Formula & System & Functional & Remark & Change in transition-state energy from the clean surface, with both energies relative to the gas [eV] \\
\hline
reaction Rh(acac)(cod)* → Rh(cyclo[CH2CH2CHCHCH2CHCHCH])(acac)* + H* on Rh(211) precovered with 4.5 Si per nm² & 1.78 nm² cell, acac: acetylacetonate, cod: 1,5-cyclooctadiene & RPBE//rev-vdW-DF2 & the clean surface was searched harder than the layer; it binds differently on the clean surface & 1.10 \\